At the DFT (PBE) level, potassium vanadium trifluoride (Pm-3m) (constrained to the KMgF$_{3}$ lattice) shows a maximum site-projected spin moment of 2.167 μB.

According to DFT (PBEsol), NiCu$_{3}$ (Pm-3m) (constrained to the PtCu$_{3}$ lattice) has a maximum site-projected spin moment of 0.000 μB.